DFT results

Q: What does rSCAN give for Pt6GeSi2 (P-6) (under biaxial strain of +1.5% in the (0001) plane)?
A: The DOS within ~0.2 eV of EF is 0.185 states/eV per atom.

Task: estimate the DFT (PBEsol) result for ZrCd2 (I4/mmm) (under biaxial strain of -3% in the (001) plane).
Answer: DOS within ~0.2 eV of EF 0.652 states/eV per atom, mean Fermi velocity ⟨vF⟩ 5.682 10⁵ m/s and half-trace of the in-plane stress tensor (compression negative) -2.917 GPa

Task: estimate the DFT (r2SCAN) result for anatase TiO2 (under biaxial strain of +0.8% in the (100) plane).
Answer: directional harmonic mean hole mass ⟨1/mh*⟩⁻¹ 1.489 m0, E(ε) − E(0) 1.242 meV/atom and half-trace of the in-plane stress tensor (compression negative) 2.442 GPa
Measurements on unstrained TiO2 (anatase, I41/amd) find a hole mass of 0.8 m_e (298 K).

Q: What does DFT (PBE) give for HfTi2V2N5 (R3m)?
A: The volume per atom is 9.7 Å³ per atom.

Q: What does HSE06@PBE give for InAlO3 (Cm) (under biaxial strain of -0.8% in the (010) plane)?
A: The calculated Eg is 3.70 eV.

Task: estimate the optB88-vdW result for FeNi3B4 (Pm).
Answer: DOS within ~0.2 eV of EF 0.419 states/eV per atom, near-EF spin polarization -6.51 % and largest single-site spin moment (m_max) 0.554 μ_B

Q: What does PW91 give for HfWN2 (P-6m2) (remark: doubtful: it includes the strain energy of another functional's geometry)?
A: The ΔEf is -0.98 eV per atom.

Task: estimate the DFT (PBE) result for SnF2 (P41212) (ε_[100] = +0.8%, uniaxial).
Answer: E(ε) − E(0) 0.024 meV/atom and stress along the uniaxial loading direction (positive for tension) 0.069 GPa